Computed values

Formula & Symmetry & Case & Functional & Result & measured \\
\hline
Ga$_2$Mn & P4/mmm, no. 123 & - & r2SCAN & mass per unit volume 6.72 g/cm3; cohesive energy per atom 3.13 eV/atom; DOS at E$_F$ 0.39 per eV per atom & - \\
Pb(OH)4 & Fdd2 & - & r2SCAN+rVV10 & mass per unit volume 5.99 g/cm3; formation energy with respect to competing phases 38 meV per atom; cohesive energy per atom 3.67 eV/atom & - \\
MnKTe$_2$ & I$\bar{4}$m2, no. 119 & - & r2SCAN & mass per unit volume 4.31 g/cm3; formation energy with respect to competing phases 127 meV per atom; cohesive energy per atom 2.90 eV/atom; DOS at E$_F$ 0.38 per eV per atom & - \\
Ti$_2$Mg$_3$Na$_5$S$_{10}$ & C2/m, no. 12 & - & PBEsol & mass per unit volume 2.67 g/cm3; DOS at E$_F$ 0.28 per eV per atom & - \\
Fe$_2$GeSe$_4$ & Pmn2$_1$, no. 31 & - & r2SCAN & mass per unit volume 4.86 g/cm3; formation energy with respect to competing phases 47 meV per atom; cohesive energy per atom 3.66 eV/atom & Fe2GeSe4 (orthorhombic, Pnma): density = 5.42 g/cm³ (X-ray density) \\
Os$_2$Cs$_2$O$_9$ & R$\bar{3}$m, no. 166 & - & r2SCAN & mass per unit volume 4.87 g/cm3; cohesive energy per atom 4.59 eV/atom & - \\
MgP$_2$O$_6$ & C2, no. 5 & - & r2SCAN & mass per unit volume 2.50 g/cm3; cohesive energy per atom 5.38 eV/atom & MgP2O6 (amorphous): density = 2.43 g/cm³ (melt-quenched glass) \\
WOsLiO$_6$ & P4$_2$nm, no. 102 & - & r2SCAN & mass per unit volume 8.10 g/cm3; cohesive energy per atom 5.70 eV/atom & - \\
ullmannite-type IrSbSe & P2$_1$3, no. 198 & - & PBE & mass per unit volume 10.61 g/cm3; cohesive energy per atom 4.66 eV/atom & density = 11.04 g/cm³ (pyrite type, 298 K, ordered, X-ray density) \\
wurtz-stannite CdLi$_2$GeO$_4$ & - & - & r2SCAN & mass per unit volume 4.70 g/cm3; formation energy with respect to competing phases -23 meV per atom; cohesive energy per atom 4.37 eV/atom & - \\
Rh2O3 & R-3c & - & r2SCAN+rVV10 & mass per unit volume 8.04 g/cm3; formation energy with respect to competing phases 15 meV per atom; cohesive energy per atom 4.97 eV/atom & density = 8.2 g/cm³ (hexagonal, 298 K) \\
Ru3Rh2Si5 & P4/mmm & - & r2SCAN & mass per unit volume 8.58 g/cm3; formation energy with respect to competing phases 151 meV per atom; cohesive energy per atom 5.89 eV/atom; DOS at E$_F$ 0.43 per eV per atom & - \\
W$_6$VBC$_2$ & Cmc2$_1$, no. 36 & - & r2SCAN & mass per unit volume 16.14 g/cm3; formation energy with respect to competing phases 228 meV per atom; cohesive energy per atom 7.42 eV/atom; DOS at E$_F$ 0.45 per eV per atom & - \\
TaOF3 & P-1 & - & r2SCAN+rVV10 & mass per unit volume 6.36 g/cm3; cohesive energy per atom 6.16 eV/atom & - \\
V4SiSb2 & I4/mcm & no spin & r2SCAN & mass per unit volume 6.99 g/cm3; cohesive energy per atom 4.41 eV/atom; DOS at E$_F$ 0.90 per eV per atom & - \\
MnMg$_2$NaTe$_4$ & Pmn2$_1$, no. 31 & - & PBE & mass per unit volume 3.75 g/cm3; formation energy with respect to competing phases 118 meV per atom; cohesive energy per atom 2.78 eV/atom; DOS at E$_F$ 0.54 per eV per atom & - \\